Calculated properties

Crystal; Symmetry; Method; High-frequency dielectric constant; Frequency of the softest optical mode at the Brillouin-zone center [cm⁻¹]; Highest optical phonon frequency for q → 0 including the nonanalytic term [cm⁻¹]
CuAl3As2Se2; P-4m2; DFT-r2SCAN; 7.60; 61; 405
CaZn(SCN)4; P-1; DFT-r2SCAN; 3.16; -13; 2208